Calculated properties

compound, symmetry, system, theory, remark, result
Sn_6 on clean MgO(100), -, "most favorable adsorption geometry found, cluster unreacted with the surface", r2SCAN+rVV10, this method missed its lab check, "cluster binding energy per atom vs. separated adatoms on the surface (positive = bound) 1.36 eV; energy to remove one atom from the cluster as an isolated adatom 1.90 eV; E_bind per atom, free-atom reference (positive = stable) 2.88 eV; energy cost of dividing into two surface-bound clusters with 4 and 2 atoms 1.57 eV; energy cost of dividing into two surface-bound clusters with 3 and 3 atoms 2.50 eV"
"Si(100)-(2×1), with one H on each dimer atom", -, "Al atom (in C5H13AlO; bonded to O and 2 C, and to Si of the surface) of reacted AlMe2(OiPr) (inserted into a surface Si-Si bond), coverage 0.85 per nm²", r2SCAN ΔSCF on r2SCAN+rVV10 geometries, not checked against measurements; other products may be lower, shift in aluminum 2p3/2 binding energy from that of aluminum bonded to O and 2 C in dimethylaluminium isopropoxide vapour -2.03 eV; initial-state part of the Al 2p3/2 shift (relative to Al bonded to O and 2 C in gaseous AlMe2(OiPr)) 0.09 eV; final-state (screening) part of the Al 2p3/2 shift (relative to Al bonded to O and 2 C in gaseous AlMe2(OiPr)) -2.12 eV
quartz (silicon dioxide), "P3_221, no. 154", "complex of a B substitutional on Si and a P substitutional on Si, charge +1, spin 1/2, about C1 symmetry, nucleus: Si with 4 O at 1.59 to 1.67 Å, 1.67 Å from the atom with the most spin", r2SCAN on HSE06 geometries, -, N↑ − N↓ in the atom's Voronoi cell -0.006 electrons
reaction MoH2Cp2(g) + 5/6 (CH3)3CNH2(g) → Mo(s) + 7/3 cyclo[CH2CH2CH2CHCH](g) + 5/6 CH3CN(g), -, -, CCSD(T) with measured sublimation enthalpies, -, ΔH_298K for the reaction -0.32 eV
SiCl2(NSi2H6)⁺ + Cl + 2e⁻ channel in electron ionization of gaseous SiCl3(NSi2H6), -, -, r2SCAN-D4//ωB97X-D3(BJ), not checked against measurements, thermochemical threshold at 0 K 11.65 eV
0°-aligned MoS2 bilayer undergoing interlayer slip from AbA-BcB to AbA-CaC stacking, -, "biaxial strain of +1%, stacking sequence read from the bottom up, capital letters denote anions", DFT-LDA, not checked against measurements, "FK-model line energy of a shear stacking boundary 1.083 eV/nm; EDW (tensile wall, FK model) 1.749 eV/nm; tensile domain wall thickness in the FK model 5.44 nm"
indium gallium zinc oxide, "P2/m, no. 10", "interstitial F atom, Ga and Zn ordered in rows, charge 0, spin 1/2, about Cs symmetry, nucleus: O with 2 Ga at 1.81 to 2.00 Å, with the most spin", r2SCAN on HSE06 geometries, in a test radical the isotropic part was over 25% off the all-electron value, "¹⁷O hyperfine coupling (Axx + Ayy + Azz)/3 -66.2 MHz; axial component of the ¹⁷O hyperfine tensor, (A∥ − A_iso)/2 -86.6 MHz"
interstitial O at the Σ3 (112)[1-10] symmetric tilt grain boundary in CsCl-type NiAl, -, one solute atom per 0.80 nm², GGA-PBEsol, not checked against measurements, most negative segregation energy from an interstitial site in bulk NiAl (negative if segregation is favoured) -0.95 eV
intermediate in the gas-phase formation of CoCl(CO)3 and Al(CH2CHCH2)(CH3)2 from Co(CH2CHCH2)(CO)3 and Al(CH3)2Cl via ligand exchange, -, "total spin 0, having both the existing and the new bonds", PW6B95-D3(BJ)//ωB97X-D3(BJ), not checked against measurements, ΔH(298 K) relative to separated reactants 0.2 kJ/mol
Si_Te defect in a free-standing 2H-MoTe2 monolayer, -, -, rev-vdW-DF2, "a lower bound, as the guest's own compounds aren't counted; not checked against measurements", neutral dopant formation energy in Mo-rich conditions with diamond-structure Si as the dopant reference 1.18 eV; neutral dopant formation energy in Te-rich conditions with diamond-structure Si as the dopant reference 1.44 eV
β-Si3N4(0001) surface terminated with 6.0 NH2 and 6.0 NH per nm², -, "gain peak (mostly the symmetric N-H stretch of weakly hydrogen-bonded NH2 bonded to Si) in the infrared difference spectrum (after less before, reacting groups only, field normal to the surface, 20 cm-1 line width) of the step N-H* + SiMe3(NMe2) → N-SiMe2(NMe2)* + CH4, A_cell = 1.5 nm²", r2SCAN+rVV10, not checked against measurements; the product may have lower forms, "IR intensity gain per cell, expressed as a single line of equal peak height 32 km/mol"
4H-carborundum, -, "Co substitutional on Si, 4H polytype, charge -2, spin 3/2, on the hexagonal site of Si, about C3v symmetry, nucleus: Co with 4 C at 2.02 to 2.03 Å, part of the defect and with the most spin", DD-PBE0 on HSE06 geometries, "transition-metal guests' couplings missed their lab check; the orbital term is left out, and may be large", ⁵⁹Co Fermi contact coupling constant -77.1 MHz; axial part (A∥ − A_iso)/2 of the ⁵⁹Co hyperfine coupling -1.55 MHz
isolated system of one neutral yttrium atom and one neutral tungsten atom, -, "projectile: Y, target: W at rest, energy: lab frame, scattering: classical, potential: repulsive part, state: lowest found", scalar-relativistic r2SCAN, not checked against measurements, nuclear stopping cross-section Sn(E) at E = 148 eV 319 eV Å²; nuclear stopping cross-section Sn(E) at E = 445 eV 632 eV Å²; nuclear stopping cross-section Sn(E) at E = 1484 eV 1220 eV Å²; nuclear stopping cross-section Sn(E) at E = 4451 eV 2020 eV Å²
gaseous MoS, -, name: molybdenum monosulfide, ωB97X-D3(BJ), -, interatomic distance d(Mo-S) 2.106 Å
clean (001)-oriented monoclinic HfO2 surface, -, "Cl atom (in Cl3Ti; bonded to Ti) of reacted TiCl4 (split into Cl3Ti (on Hf and O) and Cl (on Hf)), surface coverage 0.95 nm⁻²", r2SCAN+rVV10, "the surface is metastable, as it has a lower form; other products may be lower", internuclear distance of the chlorine-titanium bond 2.19 Å; z coordinate relative to the highest non-hydrogen atom of the slab without adsorbate 2.8 Å
electron-impact dissociative attachment of HCHO gas forming HCO and H⁻, -, -, B2GP-PLYP-D3(BJ)//ωB97X-D3(BJ), not checked against measurements, thermochemical threshold at 0 K 3.12 eV
gas-phase dissociation MoMeCl2⁻ → MoMeCl⁻ + Cl, -, -, ωB97M-V//ωB97X-D3(BJ), not checked against measurements, dissociation energy at 0 K 4.72 eV
P2 adsorbed on the Al/Rh-terminated RhAl(110) surface, -, -, RPBE//rev-vdW-DF2, the same calculation in rev-vdW-DF2 missed its lab check; an adsorbate's atoms are at most weakly bonded to each other, formation energy ΔEf with respect to gaseous PH3 and H2 -1.34 eV
Ta5P3, Pnma, -, rev-vdW-DF2, -, "maximum phonon frequency without LO-TO splitting 452 1/cm; E_ZPE 0.039 eV per atom; vibrational entropy S_vib(298 K), per mol f.u. 240.9 J/(mol K)"
H2O* → OH* + H* on Rh(111) already carrying 7.9 × 10¹⁴ O adatoms/cm², -, lateral cell area: 1.01 nm², RPBE//rev-vdW-DF2, "the layer rearranges into a higher form than its reference, and a lower one may exist; the barrier may be too high, as the path starts above the reactants' lowest state; the search may have missed a lower arrangement of the layer", "intrinsic activation energy of the surface step, from the adsorbed reactant 2.12 eV; reverse reaction barrier with respect to separately adsorbed products 0.90 eV"
"a 6-atom Bi cluster on Ru(0001), with a quarter layer of O in hcp hollows (2×2)", -, unreacted with the surface, GGA-PBEsol, "the same calculation in r2SCAN+rVV10 missed its lab check; a larger cell may hold a lower, longer shape; the flat form isn't level", energy of the heaped or upright form less the flat-lying form -0.27 eV
fluorine-passivated wurtzite ZnO(10-10) with 11.9 fluorine atoms per nm², -, "ligand transfer F* + Sn(acac)2 → acac* + SnF(acac), which hands acac to a top Zn atom (originally bonded to 4 F and 1 O), A = 1.34 nm² per surface cell", rev-vdW-DF2//r2SCAN+rVV10, "not checked against measurements; the surface is metastable, as it has a lower form", "energy of adsorption before the reaction step (negative if bound) -1.37 eV; reaction energy with products still adsorbed, relative to the separated reactants -1.79 eV; net reaction energy including product desorption, relative to the separated reactants, for the lowest-energy surface form found -0.75 eV"
SiClN(C(CH3)(NCH3))(CH3)* → Me-amd* + SiCl* on the Si-terminated CoSi2(111) surface, -, "Me-amd: N,N'-dimethylacetamidinate", rev-vdW-DF2, this method missed its lab check, "intrinsic activation energy of the surface step, from the adsorbed reactant 1.14 eV"
aluminium nitride, "P6_3mc, no. 186", "C solute atom at an Al lattice site near the I1 SF on (0001), defect charge of +1", r²SCAN, not checked against measurements, "dopant segregation energy at the site closest to the fault plane, taken from the side of the polar fault with the lower dopant energy, negative values meaning segregation is favored 0.135 eV; dopant segregation energy at the most favorable site near the fault, taken from the side of the polar fault with the lower dopant energy, negative values meaning segregation is favored 0.010 eV"